InGaZnO4 in a low-density amorphous state at 5.53 g/cm³, In atom (neighbours O at 2.04, 2.07, 2.13 and 2.14 Å; nearest metal Ga at 3.05 Å; 2.18 Å from the defect) at an O vacancy (charge +2; the missing O was bonded to 1 In, 1 Ga and 1 Zn; nearest metals Ga at 1.8 Å, Zn at 1.8 Å, In at 2.2 Å, Zn at 2.8 Å and Zn at 3.3 Å) by DFT-r2SCAN (remark: such values missed their lab check, which had only other elements; a learned potential made the glass) → ¹¹⁵In quadrupolar coupling constant C_Q 332 MHz, ηQ 0.56